Simulation summary

Calculations on AuGaTeSe [P4mm] (on the lattice of AuInTeSe) with rev-vdW-DF2 yield a DOS near E_F (about ±0.2 eV) of 0.448 states/eV per atom.